compound & symmetry & case & theory & remark & theoretical energy gap [eV] & expt. \\
\hline
W$_3$S$_2$Se$_2$Te$_2$ & P3m1, #156 & under 1 GPa & r2SCAN+D3(BJ) & - & 0.65 & - \\
Sn$_3$Be$_2$Se$_3$Te$_2$ & R3m, #160 & under 4 GPa & MS-PBEl & - & 0.00 & - \\
Ti$_3$Ir$_2$PdZnIn$_2$ & Amm2, #38 & - & r2SCAN & - & 0.00 & - \\
AuAg$_8$ & I4/mmm, #139 & - & LDA & - & 0.00 & - \\
TaW$_5$Mo$_4$ & P4/mmm, #123 & +3% biaxial strain in (001), no Poisson relaxation & r2SCAN & - & 0.00 & - \\
C$_6$H$_{11}$NO$_2$ & P$\bar{1}$, #2 & +1% [010] uniaxial strain & r2SCANh & doubtful: a label or description may not fit the structure that was computed & 6.25 & - \\
RbKSrCr$_2$O$_8$ & R3m, #160 & (0001)-plane biaxial strain: +1.5% & PBEsol & - & 2.84 & - \\
Au$_4$CoSn$_2$S$_7$ & C2, #5 & - & ωB97X & not the ground state & 6.86 & - \\
α-oxygen (O) & - & - & rVV10 & - & 1.17 & - \\
ordered InAs$_{0.5}$P$_{0.5}$ & P4/mmm, #123 & - & HSE06 & - & 0.00 & - \\
Ba$_3$Ta$_2$CrO$_9$ & P$\bar{3}$m1, #164 & +1% [0001] uniaxial strain & PBEsol+DMFT & - & 0.00 & - \\
CoPd$_4$Zn & P4/mmm, #123 & - & PBEsol+SOC & - & 0.00 & - \\
SnSeTe & C2/m, #12 & (100)-plane biaxial strain: +0.5% & PBEsol & - & 0.00 & - \\
MnFe2Pb3 & Cmmm & - & HSE06 & - & 0.00 & - \\
Ag$_3$CuSe$_2$ & R32, #155 & - & HSE06 & - & 0.45 & - \\
LuNiO3 & Pnma & - & HSE06 & - & 0.00 & - \\
Ti$_2$SbBi & R$\bar{3}$m, #166 & - & r2SCAN & - & 0.00 & - \\
ZrRuCoGa & F$\bar{4}$3m, #216 & - & HSEsol & doubtful & 0.36 & - \\
PbNi₂Dy & #225 & - & PBEsol+DMFT & 4f levels left out & 0.00 & - \\
C$_6$H$_{11}$NO$_5$ & P1, #1 & - & LDA & - & 4.59 & - \\
ScHfIrCo & F-43m & +2% biaxial strain in the (110) plane, other dimensions held & PBEsol+DMFT & - & 0.00 & - \\
K$_2$SrZn$_2$Se$_3$S & P1, #1 & ordered P1 structure with 41% unlike-atom pairs & r2SCANh & - & 2.75 & - \\
MgBe$_3$Se$_4$ & P$\bar{4}$3m, #215 & - & GW (G₀W₀@r2SCAN) & - & 4.17 & - \\
Sc$_3$B$_2$N$_5$ & I$\bar{4}$m2, #119 & - & B3PW91 & - & 2.25 & - \\
HgZn$_5$S$_5$Se & P3m1, #156 & uniaxial ε_[0001] = -2.4%, ε$_⊥$ = 0 & HSE06 & - & 2.21 & - \\
B$_7$N$_5$P$_2$ & R3m, #160 & (11$\bar{2}$0)-plane biaxial strain: -1.5% & BEEF-vdW & - & 0.00 & - \\
Ru$_3$Te$_2$ & R32, #155 & - & HSEsol & - & 0.00 & - \\
BaCa$_2$Zn$_{11}$ & Immm, #71 & +2.25% shear deformation between [001] and [100] & HSE06 & - & 0.00 & - \\
Ti$_2$CoNi$_2$Si$_4$ & P$\bar{3}$m1, #164 & - & HSE06 & - & 0.00 & - \\
CrCoPd$_6$ & P4/mmm, #123 & - & optB86b-vdW & not the ground state & 0.00 & - \\
Hf$_3$Mo$_2$C$_2$N$_3$ & R3m, #160 & under 5 GPa & HSE06 & - & 0.00 & - \\
Rb$_2$Hg$_3$Sn$_2$S$_8$ & P$\bar{1}$, #2 & - & HSE06 & doubtful: it relaxed to a cell whose proportions differ from the given one's by over 8% & 2.76 & Rb2Hg3Sn2S8 (monoclinic): band gap 2.4 eV \\